Computed values

MnCoPtNi (Pmm2) by SevenNet-0 (machine-learned potential) → lowest zone-center optical phonon frequency (negative if imaginary) 94.29 cm-1